DFT results

* freestanding (010)-oriented monoclinic Hf0.5Zr0.5O2 (P21/c) thin film with a thickness of 6 cation layers, Hf planes alternating with Zr planes, H2O coverage: 3 per 27 Å² cell on each face: r²SCAN on r²SCAN+rVV10 geometries (remark: not checked against measurements) energy measured from the monoclinic (P21/c) bulk and a reservoir of free H2O at 0 K -158.8 meV per cation
* freestanding (-111)-oriented monoclinic ZrO2 (P21/c) thin film with a thickness of 5 cation layers, H2O coverage of 4 per 44 Å² on each side: LDA on r²SCAN+rVV10 geometries (remark: not checked against measurements) energy measured from the monoclinic (P21/c) bulk and a reservoir of free H2O at 0 K -222.3 meV per cation